Simulation summary

initially adsorbate-free Al(110) slab with Cl added at an areal density of 6.7 nm⁻², recoil ejection of Cl from the surface, outward normal impulse on an outermost chlorine atom bound to 1 surface aluminum atom, recoil energy 4.793 eV, one trajectory in a 0.90 nm² simulation cell at 0 K
functional: r2SCAN molecular dynamics
F_restoring on Cl at t = 10.3 fs: 2.13 eV/Å
F_restoring on Cl at t = 22.6 fs: 1.85 eV/Å
F_restoring on Cl at t = 37.05 fs: 1.41 eV/Å
F_restoring on Cl at t = 51.19 fs: 1.04 eV/Å
F_restoring on Cl at t = 71.23 fs: 0.78 eV/Å
F_restoring on Cl at t = 94.31 fs: 0.33 eV/Å